First-principles data

Within transition-state theory on r2SCAN+rVV10 (no better than guessing on published processes), the initial uptake of MoO2Cl2 after the inhibitor aniline (100 Pa; a layer with a one-molecule gap in each cell wherever it stays) on bare Mo(110) versus 4H-SiC(0001), with one H on each top Si atom (precursor at 10 Pa) (remark: this method missed its lab check on sticking probabilities; first steps on ideal surfaces, not a film's selectivity; this approach missed its lab check on selectivity; uptake on Mo(110) may be too high) is found to have a log10 of the uptake rate on Mo(110) over that on H-terminated SiC (250 °C) of 13.3.